Calculated properties

compound, symmetry, case, method, remark, result
(001) Tl2HgSiTe4 surface, #121, t_film = 7.0 Å, HISS, -, theoretical Eg 0.00 eV
Zn3SSe2, Cc, -, GGA-PBEsol, -, theoretical largest gap near EF 1.477 eV; theoretical E_LUMO − E_HOMO 1.477 eV
(11-20) Ti4GaSn surface, #187, t_film = 6.9 Å, PET-OMAD-S (machine-learned potential), -, surface energy σ 1.66 J/m^2
CsRbK2OI2, #107, "O(i) (q = 0), 35-atom supercell, elemental reference states", r2SCAN+D3(BJ), -, energy of formation -1.03 eV
Fe4NiInGa, Cm, -, PET-OMat-S (machine-learned potential), -, formation energy referenced to the R-3m phases of Fe4NiGa2 and Fe4NiIn2 16.38 meV/atom
Sn2PtSe6, P-31m, -, HSEsol, -, theoretical Eg 1.44 eV
CdHg2Te3, I-4m2, "(100) surface, 9.2 Å film", r²SCAN, -, average distance from each atom to its closest neighbor 2.783 Å; height difference between the highest and lowest nuclei in the film 7.536 Å; separation of the closest pair of atoms 2.769 Å
Ca3Sn5, #63, -, r²SCAN, -, bulk modulus 40 GPa
YScInN3, #59, "Pb(In), site fraction 1/8", LDA, doubtful: it includes the strain energy of another functional's geometry, substitution energy E_sub 2.17 eV
Cs2Li4AsSb, Pmm2, "Pt substituting for Li (next to 1 As, 3 Li and 2 Sb), 1 in 16", r²SCAN, doubtful, net spin magnetisation per cell 0.500 μB; maximum spin magnetic moment on a single atom 0.148 μB
(010) In3Al2N2P3 surface, #44, t_film = 7.7 Å, TASK, -, electron affinity 3.59 eV
AgAlO2, -, "(100) film, about 11 Å thick, with Na for the outermost Ag", r²SCAN, -, electron affinity 3.75 eV
Co2Ni3Cu2, #8, -, EAM (force field), -, average volume per atom 11.2 A^3/atom
SrRuZnP, #129, "V(Ru) (q = 0), supercell of 32 atoms", HSE, -, mean density of states in a window of roughly ±0.4 eV centred on EF 0.354 states/eV per atom
BaSrSi3, #38, -, LDA, doubtful: it includes the strain energy of another functional's geometry, formation energy -0.52 eV atom⁻¹
Cu2HfAs2, #164, -, r²SCAN, -, mean density of states in a window of roughly ±0.4 eV centred on EF 0.159 states/eV per atom
Ni3InSn5, #191, -, r2SCAN+SOC, -, mean density of states in a window of roughly ±0.4 eV centred on EF 0.565 states/eV per atom
(100) Ba2GaAsP surface, #59, t_film = 8.6 Å, GGA-PBEsol, -, VBM depth below vacuum 3.69 eV
La2Ir4CuSi3, #115, -, r2SCAN+D3(BJ), -, mean density of states in a window of roughly ±0.4 eV centred on EF 0.480 states/eV per atom
(100) Tl3In2I5 surface, #12, t_film = 14.0 Å, HSE, -, average distance from each atom to its closest neighbor 3.288 Å; height difference between the highest and lowest nuclei in the film 12.67 Å; separation of the closest pair of atoms 3.192 Å
Cd3ZnS3Se, #8, -, GGA-PBEsol, -, formation energy -0.64 eV atom⁻¹
CaFeSbO5, C2/c, "neutral Fe vacancy, 32-atom cell", GGA-PBEsol, -, net spin magnetisation per cell 6 μB; maximum spin magnetic moment on a single atom 3.250 μB
Ge2ZrTiO6, #160, "Ga(Ge) (site 2 of 2), site fraction 1/6", WC, doubtful, theoretical largest gap near EF 0.410 eV
(11-20) Sc3GeS2 surface, #164, t_film = 3.7 Å, r2SCAN+SOC, -, work function 3.55 eV